First-principles data

a bilayer of GaSe-type GaInS2 (S-In-Ga-S from the bottom) on PtSe2 in AbC CaaC stacking, sites lettered from the bottom, anions in capitals, strained to a common lattice | optB86b-vdW (remark: not checked against measurements) | electrostatic potential step (vacuum above minus below) 336.4 mV
cubic Y2O3, Sn_{Y} defect, Y site with O coordination number 6 and average bond distance 2.28 Å, supercell moment 0 μB for charge -1, 1 μB for charge -2 | DD-r2SCAN (remark: one charge is never the lowest (negative U); the host also self-traps holes; such values missed their lab check) | emission width at 0 K (hole capture at charge -2) 0.45 eV
aqueous cleavage of the Sc-N bond of ScCl2(H2O)-NHSc(OH)2(H2O) (a cluster model of ScN) by H2O2 (keeping its O-O bond), 3 additional explicit water molecules, 1 M etchant, pathway in which the metal first binds the incoming group | ωB97M-V/SMD//B3LYP-D4 (remark: this method missed its lab check; rough, as its top isn't a saddle; the metal has fewer neighbors than in many solids, so may react far more easily than its film; the metal may hold too few waters; ωB97M-V's barriers on metals are below measured ones; forms with a further bridge, which can be much lower, were left out) | Gibbs energy barrier at 25 °C (largest rise from the reactants or any minimum reached first) 60.6 kJ/mol | log10 of the Eyring rate per bond in s⁻¹ (25 °C, 1 mol/L of etchant) 2.2
an O vacancy near the interface of SiO2 on Ge(001), 2.8 Å into the amorphous SiO2 from interface 2, at a site bonded to 2 Si | HSE06 (remark: one site in one model; one charge is only metastable; this method missed its lab check; includes rebonding) | mass-weighted displacement ΔQ between the charge states (+1/0) 14.9 amu^½ Å